- low-density non-crystalline InGaZnO4 (mass density 5.53 g/cm³), O atom (bonded to 1 In, 1 Ga and 1 Zn; 2.56 Å from the defect) at an O vacancy holding two H (charge 0; as two H on metals; the missing O was bonded to 2 In, 1 Ga and 1 Zn; nearest metals Ga at 1.7 Å, Zn at 2.1 Å, In at 2.5 Å, In at 2.8 Å and Ga at 2.9 Å): LAK on r2SCAN geometries (remark: such values missed their lab check; a learned potential made the glass) ¹⁷O C_Q 5.63 MHz